DFT results

initially clean amorphous HfO2 after adsorption of 2.5 HF/nm², simulation cell with a 1.20 nm² cross-section parallel to the surface / r2SCAN+rVV10 (remark: a rebuilt layer, which a real surface needn't reach; one patch of a glass that a learned potential made) / surface-modification-induced change in vacuum level relative to the electrostatic potential at the slab center -0.67 eV
initially bare Si(111), with adatoms and rest atoms (2×2), after adsorbing 11.7 H per nm², 1.53 nm² cell / RPBE//r2SCAN+rVV10 (remark: a rebuilt layer, which a real surface needn't reach; r2SCAN+rVV10 missed its lab check on level shifts) / surface-modification-induced change in vacuum level relative to the electrostatic potential at the slab center -0.17 eV
AlN(10-10), with one F on each top Al and one H on each top N, after replacing 4.3 N per nm² by 3 F each, 0.93 nm² cell / RPBE//r2SCAN+rVV10 (remark: a rebuilt layer, which a real surface needn't reach) / surface-modification-induced change in vacuum level relative to the electrostatic potential at the slab center -2.05 eV
α-quartz SiO2(0001), geminal silanol coverage 9.7 nm⁻², after F replacement of 3.5 nm⁻² OH, simulation cell with a 1.44 nm² cross-section parallel to the surface / r2SCAN+rVV10 / surface-modification-induced change in vacuum level relative to the electrostatic potential at the slab center 0.19 eV
hydroxylated α-Al2O3(0001) with 15.3 bridge-bonded OH per nm², after HCl adsorption of 5.8 per nm², simulation cell with a 1.37 nm² cross-section parallel to the surface / HSE06//r2SCAN+rVV10 / surface-modification-induced change in vacuum level relative to the electrostatic potential at the slab center 3.44 eV
rearranged NH2- and NH-terminated amorphous Si3N4 surface in which 0.9 NH2 groups per nm² have been replaced by fluorine, simulation cell with a 1.16 nm² cross-section parallel to the surface / r2SCAN+rVV10 (remark: one patch of a glass that a learned potential made) / surface-modification-induced change in vacuum level relative to the electrostatic potential at the slab center 0.07 eV